DFT results

At the rev-vdW-DF2 level, Mo(CO)6 adsorbed on the Mo(321) surface precovered with 10.8 × 10^14 NH/cm² (in-plane cell area 1.67 nm²) shows a net atoms-in-molecules (AIM) charge of the adsorbate of -0.21 e, a change in work function due to adsorption of 0.40 eV and a highest unscaled harmonic adsorbate frequency ω_max of 2043 cm⁻¹.

At the rev-vdW-DF2 level, H2O2 adsorbed on Ir(111) precovered with 7.8 CO per nm² (1.03 nm² cell) shows a net atoms-in-molecules (AIM) charge of the adsorbate of 0.06 e, a change in work function due to adsorption of -0.47 eV and a highest unscaled harmonic adsorbate frequency ω_max of 3518 cm⁻¹.

At the rev-vdW-DF2 level, RuCl2(CO)3 adsorbed on aluminum-terminated RuAl(100) after deposition of 14.9 at./nm² of aluminum (in-plane cell area 1.07 nm²) (remark: it may split as it lands; the layer is metastable) shows a net atoms-in-molecules (AIM) charge of the adsorbate of -7.63 e, a change in work function due to adsorption of 0.63 eV and a highest unscaled harmonic adsorbate frequency ω_max of 1949 cm⁻¹.

According to r²SCAN+rVV10, aniline adsorbed on Ge(111), with one Cl on each top Ge atom (molecular adsorption, coverage 0.80 nm⁻²) has a net QTAIM charge of the adsorbate of 0.07 e and a ΔE_vac on adsorption of 0.10 eV.

At the r²SCAN+rVV10 level, Si2Cl6 on hydroxylated bixbyite In2O3(111) with 3.4 bridging OH per nm² (molecular adsorption, coverage 0.56 nm⁻²) (remark: at best metastable, as a reacted form is lower in r2SCAN+rVV10; a bond of the surface opens) shows a net QTAIM charge of the adsorbate of 0.07 e and a ΔE_vac on adsorption of 1.03 eV.

According to rev-vdW-DF2, RuF5 on the (0001) surface of ruthenium precovered with 13.8 aluminum atoms per nm² (in-plane cell area 1.02 nm²) (remark: an adsorbed state may be short-lived; it may split as it lands) has a net atoms-in-molecules (AIM) charge of the adsorbate of -3.21 e, a change in work function due to adsorption of 1.12 eV and a highest unscaled harmonic adsorbate frequency ω_max of 591 cm⁻¹.

At the rev-vdW-DF2 level, CH3C(CH)NH2 on θ-CuAl2(101), Al/Cu termination shows a net atoms-in-molecules (AIM) charge of the adsorbate of -0.79 e, a ΔWF on adsorption, 1.41 nm² per adsorbate of -0.72 eV and a highest unscaled harmonic adsorbate frequency ω_max of 3383 cm⁻¹.

According to rev-vdW-DF2, cyclo[CCCHCHCHCH] adsorbed on Si/Ti-terminated C54-TiSi2(131) (axes a < b < c) has a net atoms-in-molecules (AIM) charge of the adsorbate of -1.82 e, a ΔWF on adsorption, 1.11 nm² per adsorbate of -0.25 eV and a highest unscaled harmonic adsorbate frequency ω_max of 3098 cm⁻¹.

According to rev-vdW-DF2, an atom of chlorine bound to the silicon-terminated (110) face of Mo3Si already covered with 17.0 oxygen atoms per square nanometer (in-plane cell area 1.35 nm²) (remark: the surface itself rearranges; the layer rearranges into a lower form than its reference; an adsorbed state may be short-lived; the layer has a lower arrangement that the search missed; the search may have missed a lower arrangement of the layer; may include a further rebuilding of the surface) has a net atoms-in-molecules (AIM) charge of the adsorbate of -0.73 e, a change in work function due to adsorption of 0.07 eV and a highest unscaled harmonic adsorbate frequency ω_max of 384 cm⁻¹.

At the rev-vdW-DF2 level, Cu(CH3CH(CH2)CH3) adsorbed on Al/Cu-terminated η2-CuAl(001) (axes b < c < a) shows a net atoms-in-molecules (AIM) charge of the adsorbate of -1.01 e, a ΔWF on adsorption, 1.23 nm² per adsorbate of -0.15 eV and a highest unscaled harmonic adsorbate frequency ω_max of 2998 cm⁻¹.

At the rev-vdW-DF2 level, SiH3CH3 on the Si-terminated CoSi2(111) surface with a precoverage of 4.0 Cp per nm² (in-plane cell area 1.49 nm²) (remark: the layer has a lower arrangement that the search missed) shows a net atoms-in-molecules (AIM) charge of the adsorbate of 0.01 e, a change in work function due to adsorption of 0.00 eV and a highest unscaled harmonic adsorbate frequency ω_max of 3027 cm⁻¹.

At the rev-vdW-DF2 level, AlH(dmap) adsorbed on Ni(111) (dmap: 1-dimethylamino-2-propoxide) (remark: some starts fell apart, so it may be short-lived) shows a net atoms-in-molecules (AIM) charge of the adsorbate of 0.59 e, a ΔWF on adsorption, 0.85 nm² per adsorbate of -2.12 eV and a highest unscaled harmonic adsorbate frequency ω_max of 3056 cm⁻¹.

At the rev-vdW-DF2 level, HfH(cyclo[CCHCHCHCH])CpCl adsorbed on Hf/N-terminated HfN(100) shows a net atoms-in-molecules (AIM) charge of the adsorbate of -1.26 e, a ΔWF on adsorption, 1.54 nm² per adsorbate of 0.42 eV and a highest unscaled harmonic adsorbate frequency ω_max of 3155 cm⁻¹.

According to rev-vdW-DF2, atomic I adsorbed on Rh(111) precovered with 2.5 Me-amd per nm² (1.57 nm² cell, Me-amd: N,N'-dimethylacetamidinate) has a net atoms-in-molecules (AIM) charge of the adsorbate of -0.16 e, a change in work function due to adsorption of 0.04 eV and a highest unscaled harmonic adsorbate frequency ω_max of 110 cm⁻¹.

At the rev-vdW-DF2 level, CH2CHCH2* on NiSi(010) (Ni/Si termination, cell with b < a < c) shows a net atoms-in-molecules (AIM) charge of the adsorbate of -1.73 e, a ΔWF on adsorption, 1.16 nm² per adsorbate of -0.50 eV and a highest unscaled harmonic adsorbate frequency ω_max of 2953 cm⁻¹.

At the rev-vdW-DF2 level, Al(N(CH3)2)3 adsorbed on Al/Ni-terminated NiAl(110) precovered with 1.2 iPr-amd per nm² (1.64 nm² cell, iPr-amd: N,N'-diisopropylacetamidinate) shows a net atoms-in-molecules (AIM) charge of the adsorbate of -0.38 e, a change in work function due to adsorption of -0.12 eV and a highest unscaled harmonic adsorbate frequency ω_max of 3056 cm⁻¹.